First-principles data

TaW$_{3}$S$_{7}$Se [Pm, monoclinic], neutral Se antisite on the S site (SeS) (site 2 of 7), 24-site supercell by TASK → density of states within about 0.4 eV of the Fermi level 0.235 states/eV per atom
MnNiZn$_{4}$Cd$_{2}$ [P4/mmm, tetragonal] by DFT-r2SCAN → density of states within about 0.4 eV of the Fermi level 0.342 states/eV per atom, spin polarisation near the Fermi level -13.63 %, largest spin moment on one atom 3.698 μB
Ga$_{4}$AlN$_{2}$P$_{3}$ [R3m, rhombohedral] by DFT-r2SCAN → density of states within about 0.4 eV of the Fermi level 0.049 states/eV per atom
RuCo$_{4}$Cu$_{9}$ [P$\bar{6}$m2, hexagonal], Rh substituting for Co (RhCo) (site 1 of 2), 8.33% Rh substitution by DFT-r2SCAN → density of states within about 0.4 eV of the Fermi level 0.590 states/eV per atom, spin polarisation near the Fermi level -33.11 %, net spin moment of the cell 21.95 μB, largest spin moment on one atom 1.927 μB
YPt$_{2}$Ge [P6$_{3}$/mmc, hexagonal], neutral Ge antisite on the Y site (GeY), 32-site supercell by r²SCAN+SOC → density of states within about 0.4 eV of the Fermi level 0.376 states/eV per atom
Chevrel-phase NaMo$_{6}$Se$_{8}$ by HSEsol → density of states within about 0.4 eV of the Fermi level 0.350 states/eV per atom
MgTaN$_{2}$ [I4$_{1}$/amd, tetragonal], C substituting for N (CN), site fraction 1/16 by DFT-PBEsol (remark: doubtful: the cell isn't fully relaxed) → density of states within about 0.4 eV of the Fermi level 0.222 states/eV per atom
YPd$_{2}$Si [P6$_{3}$/mmc, hexagonal], neutral vacant Si site (VSi), 32-site supercell by MS1 → density of states within about 0.4 eV of the Fermi level 0.497 states/eV per atom
Ba2MgAu3Zn4 [P-4m2] by HSE12s → density of states within about 0.4 eV of the Fermi level 0.480 states/eV per atom
copper [Fm$\bar{3}$m, cubic], Be at a substitutional site (BeCu), 1.85% Be substitution by SOGGA → density of states within about 0.4 eV of the Fermi level 0.296 states/eV per atom
NbS [P3m1], Re substituting for Nb, 1 in 18 by GFN1-xTB (tight binding) (remark: doubtful: it relaxed to a cell whose proportions differ from the given one's by over 8%) → density of states within about 0.4 eV of the Fermi level 1.522 states/eV per atom
BaMgAu2Ga [I-4m2], neutral Au vacancy, 25-atom cell by optB88-vdW → density of states within about 0.4 eV of the Fermi level 0.534 states/eV per atom
Hf$_{4}$AuGeN$_{2}$ [P$\bar{6}$m2, hexagonal] by r²SCAN+SOC → density of states within about 0.4 eV of the Fermi level 0.364 states/eV per atom
FeCo$_{2}$Ni [R3m, rhombohedral], Ga substituting for Ni (GaNi), 25% Ga substitution by DFT-PBEsol → density of states within about 0.4 eV of the Fermi level 1.098 states/eV per atom, spin polarisation near the Fermi level -38.79 %, net spin moment of the cell 23.02 μB, largest spin moment on one atom 2.245 μB
PdAuO$_{2}$ [P6$_{3}$/mmc, hexagonal] by HISS → density of states within about 0.4 eV of the Fermi level 0.478 states/eV per atom
ZrNbGa [I4/mmm, tetragonal] by BEEF-vdW → density of states within about 0.4 eV of the Fermi level 0.800 states/eV per atom
Fe$_{6}$PtNi$_{2}$ [C2/m, monoclinic] by DFT-PBEsol → density of states within about 0.4 eV of the Fermi level 1.044 states/eV per atom, spin polarisation near the Fermi level -16.92 %, largest spin moment on one atom 2.611 μB
YbAu$_{4}$ [C2/m, monoclinic], Li substituting for Au (LiAu), site fraction 1/24 by DFT-r2SCAN (remark: doubtful: two programs disagree under PBEsol) → density of states within about 0.4 eV of the Fermi level 3.062 states/eV per atom
CuCo$_{2}$Sn$_{2}$ [P2/c, monoclinic], Ni substituting for Co (NiCo) (11-fold site), site fraction 1/12 by DFT-r2SCAN → density of states within about 0.4 eV of the Fermi level 0.514 states/eV per atom, spin polarisation near the Fermi level -14.35 %, net spin moment of the cell 6.279 μB, largest spin moment on one atom 1.046 μB
Y$_{2}$PtZn$_{5}$ [P2$_{1}$/m, monoclinic] by DFT-HSE06 → density of states within about 0.4 eV of the Fermi level 0.407 states/eV per atom
YbCu2 [P63/mmc] by DFT-PBEsol (remark: doubtful: the average over energy may be far from the value at the Fermi level itself, and can even change the other way) → density of states within about 0.4 eV of the Fermi level 2.772 states/eV per atom
HfTi$_{5}$NbN$_{7}$ [Imm2, orthorhombic] by mBEEF → density of states within about 0.4 eV of the Fermi level 0.415 states/eV per atom
ZnCr2Te4 [Fd-3m], neutral Zn interstitial, 28-atom cell by r²SCAN+rVV10 → density of states within about 0.4 eV of the Fermi level 0.247 states/eV per atom, spin polarisation near the Fermi level 90.97 %, net spin moment of the cell 25.95 μB, largest spin moment on one atom 3.543 μB
MnFeCo$_{2}$Ni$_{4}$ [P4/mmm, tetragonal] by DFT-r2SCAN → density of states within about 0.4 eV of the Fermi level 0.638 states/eV per atom, spin polarisation near the Fermi level -54.29 %, largest spin moment on one atom 3.561 μB
CuHg$_{3}$Co$_{4}$S$_{8}$ [R$\bar{3}$m, rhombohedral] by BEEF-vdW → density of states within about 0.4 eV of the Fermi level 0.455 states/eV per atom
YLu$_{2}$Au$_{5}$ [Amm2, orthorhombic] by DFT-PBEsol → density of states within about 0.4 eV of the Fermi level 0.542 states/eV per atom, shear modulus (Hill average) 39.29 GPa, Young's modulus (Hill average) 105.3 GPa, highest zone-centre vibration of the computed cell 164.8 cm⁻¹, Poisson's ratio (Hill average) 0.340, longitudinal speed of sound in a polycrystal 3.380 km/s
Pd$_{6}$Ag$_{5}$Sn [P2/m, monoclinic] by optPBE-vdW → density of states within about 0.4 eV of the Fermi level 0.290 states/eV per atom
SrPt$_{4}$Ga$_{2}$Al [R$\bar{3}$m, rhombohedral], Ca substituting for Sr (CaSr), site fraction 1/4 by DFT-HSE06 → density of states within about 0.4 eV of the Fermi level 0.303 states/eV per atom
Ta4W5Mo [P4/mmm] by DFT-PBEsol → density of states within about 0.4 eV of the Fermi level 0.570 states/eV per atom
W$_{5}$Al$_{2}$C$_{3}$ [R$\bar{3}$m, rhombohedral], Re substituting for W (ReW) (site 3 of 3), site fraction 1/20 by DFT-PBEsol (remark: doubtful: the cells may differ in a second way, such as a distortion that only some of them made, so their differences needn't come from the stated change) → density of states within about 0.4 eV of the Fermi level 0.575 states/eV per atom
Nb$_{4}$Ru$_{5}$Zn [P4/mmm, tetragonal], neutral Nb antisite on the Ru site (NbRu) (next to 8 Nb and 6 Ru), 40-site supercell by DFT-r2SCAN → density of states within about 0.4 eV of the Fermi level 0.793 states/eV per atom
LaFeIn$_{5}$ [P4/mmm, tetragonal], Pb substituting for In (PbIn) (12-fold site), site fraction 1/20 by HISS (remark: not the ground state; doubtful: the cells may be in different spin or electronic states, so their differences needn't come from the stated change) → density of states within about 0.4 eV of the Fermi level 0.378 states/eV per atom, spin polarisation near the Fermi level -2.62 %, net spin moment of the cell 11.32 μB, largest spin moment on one atom 3.025 μB